| compound | symmetry | case | theory | remark | result |
|---|---|---|---|---|---|
| cubic NbC (niobium carbide) | Fm-3m | additional atom of germanium, C-site kick-out, with the displaced C kept in the cell | r²SCAN | - | q_Bader(Ge) -0.54 e; Ge site moment, m(Ge) 0 μB; V_rel 21.7 Å3; d_min(Ge-C) 1.93 Å; d_min(Ge-Nb) 2.48 Å |
| AlN | P63mc | cleavage through a sheet of Ge on Al sites in the (10-10) plane, wurtzite structure, 1.62 Ge per nm² or 1 per 4 primitive cells of the plane, neutral cell, cut between atomic planes 1.79 Å apart, with Al and N outermost on both sides, with Ge in the crystal before cleaving | r²SCAN | - | q_Bader(Ge) 1.48 e; d_min(Ge-N) 1.977 Å; Ge site moment, m(Ge) 0.21 μB; length increase ΔL perpendicular to the sheet 0.04 Å |
| Ge substituted at the Nb position in non-crystalline Ni60Nb40 | - | averaged over sites | r²SCAN | a learned potential made the glass | QTAIM charge of Ge -0.41 e; Bader volume of Ge 16.9 Å3; magnetic moment of the germanium atom, m(Ge) 0 μB; dNN of Ge 2.50 Å |
| hexagonal Ti2AlC | P63/mmc | interstitial Ge (Ge_{i}) diffusion | r²SCAN | - | Bader charge on Ge in the most stable configuration -2.36 e; Ge magnetic moment in the lowest-energy configuration 0 μB; defect relaxation volume in the ground state 9.8 Å3; shortest Ge-Al distance in the lowest-energy state 2.39 Å; shortest Ge-Ti distance in the lowest-energy state 2.83 Å |
| hexagonal VN (vanadium nitride) | P-6m2 | interstitial Ge (Ge_{i}) diffusion | r²SCAN | - | Bader charge on Ge in the most stable configuration -0.16 e; Ge magnetic moment in the lowest-energy configuration 0 μB; defect relaxation volume in the ground state 22.1 Å3; shortest Ge-N distance in the lowest-energy state 1.82 Å; shortest Ge-V distance in the lowest-energy state 2.24 Å |
| zinc-blende SiGe | F-43m | Ru on Si's site, an ordered alloy, charge 0 | r²SCAN | metastable, as the same atoms form a lower defect | Ge Bader charge (mean of 4 atoms, 2.4 Å from defect centre) -0.14 e; Si Bader charge (mean of 12 atoms, 3.9 Å from defect centre) 0.33 e |
| interstitially incorporated Ge in amorphous TiB2 | - | inserted into the largest voids, then relaxed, average over sites | r²SCAN | a learned potential made the glass | electrons lost by Ge at the lowest-barrier hop's transition state (Bader analysis) -0.26 e; atoms-in-molecules (AIM) volume of Ge at the saddle of the easiest diffusion jump 16.7 Å3; magnetic moment of Ge at the easiest hop's saddle 0 μB; distance between Ge and the closest neighboring atom at the saddle point of the lowest-barrier jump 2.09 Å |
| diamond-cubic germanium | - | substitutional Al impurity complexed with a substitutional Sb impurity (AlGe–SbGe), at the measured lattice, charge 0, atom: Ge with 1 Al at 2.43 Å and 3 Ge at 2.44 Å, 2.4 Å from the defect | r²SCAN | - | QTAIM atomic charge of Ge in the ground state -0.50 e; Ge Bader charge variation ΔQ with respect to the perfect lattice -0.50 e |
| bare monoclinic HfO2(001) | - | Ge atom (in GeH3; bonded to 3 H, and to O of the surface) of reacted GeH4 (split into GeH3 (on O) and H (on Hf)), coverage 0.95 per nm² | r2SCAN on r2SCAN+rVV10 geometries | the surface is metastable, as it has a lower form; other products may be lower | atoms-in-molecules (AIM) charge on Ge in the ground state 1.64 e; Ge Bader charge (core-hole state, incl. hole charge) 1.76 e; number of electrons gained by the adsorbate on core-hole formation from Bader analysis, which overestimates the charge transfer 0.29 |
| cubic NiSi2 (nickel disilicide) | Fm-3m | Ge on the Ni site (GeNi) | r²SCAN | - | q_Bader(Ge) -0.28 e; Ge site moment, m(Ge) 0 μB; V_rel 15.9 Å3; d_min(Ge-Si) 2.50 Å |
| interstitially incorporated Ge in amorphous Zr2Al2O7 | - | in charge state +2, mean value across supercells | r²SCAN | a learned potential made the glass | Bader charge of Ge at the highest-energy point of the migration path 1.28 e; total magnetic moment at the transition state of migration 0.0 μB; closest-atom distance from Ge in the transition-state configuration for migration 1.88 Å; network deformation energy of the glass in the activated state of the diffusion hop 4.27 eV |